| Formula | Space group | System | Theory | Mean atomic volume [Å3/atom] |
|---|---|---|---|---|
| Bi3InBa3 | Cmcm | spin polarization neglected | DFT (r2SCAN) | 43 |
| ZrBi2O6 | P312 | - | DFT (r2SCAN) | 15 |
| UAu2Te6 | C2/m | - | r2SCAN+rVV10 | 30 |
| Ga2Ni3Sb4 | I-42m | - | r2SCAN+rVV10 | 20 |
| SnZnS | P21 | - | r2SCAN+rVV10 | 24 |
| Rh2Co | Pnma | - | DFT (r2SCAN) | 13 |
| Ga2B | P1 | - | DFT (r2SCAN) | 16 |
| AlCr2Ti4C5 | P63/mmc | - | DFT (r2SCAN) | 11 |